Computed values

With r2SCAN+rVV10, we obtain for the band of the antisymmetric N-H stretch of NH2 bonded to Si (3 modes per cell) at the reacting site before the step N-H* + SiMe3(NMe2) → N-SiMe3* + HNMe2 on NH2/H-terminated Si(100)-(2×1) (one of each per dimer, all NH2 on the same side of the dimer row) (1.2 nm² cell) (remark: not checked against measurements; this method's intensities are noisy on Si and Ge, and weak ones by twofold or more) an IR intensity per cell with the field normal to the surface of 0.3 km/mol.

With PBEsol, we obtain for the band of the symmetric Si-Cl stretch of Cl bonded to Si (mixed with the motion of the slab's own bonds; skeletal bend at Si bonded to three Cl and O; one mode per cell) at the reacting site before the step O-H* + O-SiCl3* → (O)2SiCl2* + HCl (earlier: SiCl4 binds at O-H and loses Cl as HCl) on amorphous SiO2 with 4.1 OH per nm² (1.5 nm² cell) (remark: not checked against measurements; one small patch, and a learned potential made the glass; less sure, as it couples to atoms that were held; rough, from few k-points) an infrared intensity per cell, sum of the two in-plane polarizations of 52 km/mol.